amorphous InGaZnO4 of low density (5.24 g/cm³), In atom (bonded to 6 O at 2.13 to 2.35 Å), defect-free, quenched sample 7 by r²SCAN with semicore states (remark: such values missed their lab check, which had only other elements; a learned potential made the glass) → ¹¹⁵In quadrupolar coupling constant C_Q -177 MHz